Computed values

We ran HSE on CrPdAu₂ [P4/mmm, no. 123] and found that its V/N is 16.4 Å3/atom.

We ran HSE on Ca₄YIn₅ (110) [P4/mmm, no. 123] (5.4 Å film) and found that its vacuum work function is 3.27 eV.

When TiRe₃Pd₁₀Cu₂ [Pmmm, no. 47] is calculated with GGA-PBEsol, the density is 13.14 g cm⁻³, the average nearest-neighbor distance is 2.706 Å, the lattice parameter along the a axis is 5.445 Å, the b-axis length is 5.471 Å, the unit cell dimension c is 7.626 Å and the mean Ti–neighbor distance (12 nearest neighbors) is 2.710 Å.

When selenium substituting for sulfur (Se_{S}) (2-fold site) in stibnite Sb₂S₃ [Pnma, no. 62] (1 in 24) is calculated with rVV10, the substitution energy E_sub is 0.30 eV.

We ran RS-DDH on a neutral rubidium vacancy (V_{Rb}) (next to 4 Cu, 4 S and 1 Te) in ordered RbCuS₀.₅Te₀.₅ [Amm2, no. 38] (36-atom cell) and found that its net spin magnetization integrated over the cell is 1 μ_B.

When germanium substituting for bismuth (Ge_{Bi}) in Na₂TaBiO₆ [R3, no. 146] (1 in 4) is calculated with HISS, the calculated largest gap near EF is 3.422 eV and the calculated E_LUMO − E_HOMO is 0.000 eV.

We ran DFT-LDA on ordered As₂Te₀.₅S₂.₅ [Cm, no. 8] and found that its calculated band gap is 0.65 eV.

When V₂CrB₆ (101̄0) [P6/mmm, no. 191] (17.8 Å film) is calculated with GGA-PBEsol, the net magnetization is 0.06 μB per atom.

We ran HSE on Ta₃Mo₄ (0001) [R3̄m, no. 166] (6.5 Å film) (remark: doubtful: it includes the strain energy of another functional's geometry) and found that its surface energy γ is 3.95 J/m^2.

When a neutral tungsten-on-indium antisite (W_{In}) in WPt₆In [P4/mmm, no. 123] (32-atom cell) is calculated with r²SCAN+SOC, the electronic density of states near the Fermi level (within about 0.4 eV) is 0.741 states/eV per atom.

When TaNb₂ReS₈ [Imm2, no. 44] is calculated with rVV10, the electronic density of states near the Fermi level (within about 0.4 eV) is 0.406 states/eV per atom.

We ran r²SCAN on V4GaGe [P4/mmm] and found that its lattice parameter along the a axis is 3.153 Å, its unit cell dimension c is 8.196 Å, its density is 7.054 g cm⁻³, its average nearest-neighbor distance is 2.582 Å and its shortest nearest-neighbor distance is 2.548 Å.

We ran GGA-PBEsol on the (100) surface of LaCo2P2 [P4/nmm] (4.0 Å film) and found that its electronic density of states near the Fermi level (within about 0.2 eV) is 0.735 states/eV per atom, its spin polarization near the Fermi level is -34.62 % and its largest single-site spin moment (m_max) is 0.559 μ_B.

We ran r²SCAN+D3(BJ)-ATM on silver substituting for magnesium (Ag_{Mg}) in Mg₂C₃ [C2/m, no. 12] (1 in 24) and found that its substitution energy E_sub is 3.06 eV.

We ran GGA-PBEsol on a neutral In vacancy (site 2 of 6) in In6PAs4Sb [P3m1] (36-atom cell, from the pure elements) (remark: doubtful) and found that its E_form is 3.78 eV.

When Ag substituting for Au in KAuC2 [P4/mmm] (1 in 8) is calculated with AM05 (remark: doubtful: it includes the strain energy of another functional's geometry), the substitution energy E_sub is 0.72 eV.

When palladium substituting for magnesium (Pd_{Mg}) in akimotoite (MgSiO₃) (1 in 8) is calculated with HSE (remark: doubtful: it includes the strain energy of another functional's geometry), the substitution energy E_sub is 6.24 eV.

We ran CHGNet 0.3.0 (machine-learned potential) on BiMnO₃ (100) [Pnma, no. 62] (11.2 Å film) and found that its surface energy γ is 0.31 J/m^2.

When a neutral zirconium vacancy (V_{Zr}) (site 1 of 2) in Zr₄N₅ [C2/m, no. 12] (27-atom cell) is calculated with TASK, the electronic density of states near the Fermi level (within about 0.4 eV) is 0.346 states/eV per atom.

We ran MACE-MPA-0 (machine-learned potential) on Sn substituting for Al (site 3 of 3) in ScAlN2 [C2/m] (1 in 8) and found that its substitution energy E_sub is 3.42 eV.

We ran r²SCAN+rVV10 on a neutral barium vacancy (V_{Ba}) in BaLa₂FeS₅ [I4/mcm, no. 140] (36-atom cell) and found that its net spin magnetization integrated over the cell is 18 μ_B and its largest single-site spin moment (m_max) is 3.493 μ_B.

We ran BEEF-vdW on the (010) surface of Zr2Ta3Ge4 [P21/c] (13.9 Å film) (remark: doubtful: it includes the strain energy of another functional's geometry) and found that its surface energy γ is 2.11 J/m^2.

We ran r²SCAN on tantalum substituting for tungsten (Ta_{W}) (next to 2 Ge and 8 Si) in ordered W₀.₅Mo₀.₅Ge₀.₅Si₁.₅ [P4/mmm, no. 123] (1 in 8) and found that its electronic density of states near the Fermi level (within about 0.4 eV) is 0.162 states/eV per atom.

When phosphorus substituting for selenium (P_{Se}) in ordered Sc₂Se₀.₅Te₂.₅ [C2/m, no. 12] (1 in 4) is calculated with r²SCAN, the lattice parameter along the a axis is 17.73 Å, the b-axis length is 4.047 Å, the unit cell dimension c is 8.232 Å, the mean dopant-site bond length (CN = 6) is 2.751 Å and the relative change in mean atomic volume is -1.166 %.